Computed values

Within HSE06@PBE, monoclinic SrBaNH (Cm, No. 8) ((010) biaxial strain, ε = +1%) is found to have a theoretical E$_{g}$^dir of 2.906 eV.
tetragonal SnMn$_{2}$V (P4/mmm, No. 123) was studied in SevenNet-0 (machine-learned potential), where its minimum optical phonon frequency ω$_{min}$ at the Γ point (imaginary modes negative) equals 79.33 1/cm.